We ran HSE06 + SOC on the Hg₀.₁₈₇₅Zn₀.₆₈₇₅Cd₀.₁₂₅Te/InAs₀.₂₅P₀.₄₃₇₅Sb₀.₃₁₂₅ interface on CdSe₀.₇₅Te₀.₂₅(110) (remark: this method failed a lab check: barrier for electrons) and found that its ΔEc (second layer relative to the first layer) is -0.924 eV.

We ran r²SCAN+rVV10 on Fm-3m Al(111) on P-3m1 CaCd2As2(0001) (remark: this method failed a lab check: work of separation) and found that its W_sep is 0.927 J/m2.